Calculated properties

bare Mo(110) versus α-cristobalite SiO2(101) with 4.9 NH2 per nm², initial uptake of MoCl5 after the inhibitor aniline (100 Pa; a full layer wherever it stays), precursor at 10 Pa | transition-state theory on r2SCAN+rVV10 (no better than guessing on published processes) (remark: this method missed its lab check on sticking probabilities; first steps on ideal surfaces, not a film's selectivity; the limits are for a further step that takes 1 s or no time; the slab has a lower form; this approach missed its lab check on selectivity) | lower limit of log10 of the uptake rate on Mo(110) over that on aminated cristobalite (400 °C) -1.8 | lower limit of log10 of the uptake rate on Mo(110) over that on aminated cristobalite (550 °C) -2.2 | upper limit of log10 of the uptake rate on Mo(110) over that on aminated cristobalite (400 °C) 0.0 | upper limit of log10 of the uptake rate on Mo(110) over that on aminated cristobalite (550 °C) 0.1